{"formula": "Ta8GaP3", "sg": "P422", "xc": "DFT (r2SCAN)", "density [g/cm³]": 14.12, "mean distance to the nearest neighbour [Å]": 2.562, "lattice constant a [Å]": 6.054, "lattice constant c [Å]": 5.166, "mean distance from the Ga site to its 10 nearest neighbours [Å]": 2.638}
{"formula": "NbW2S5Se", "sg": "P3m1", "xc": "r2SCAN+rVV10", "density [g/cm³]": 6.830, "mean distance to the nearest neighbour [Å]": 2.450, "lattice constant a [Å]": 3.298, "lattice constant c [Å]": 18.06, "mean distance from the W site to its 6 nearest neighbours [Å]": 2.428}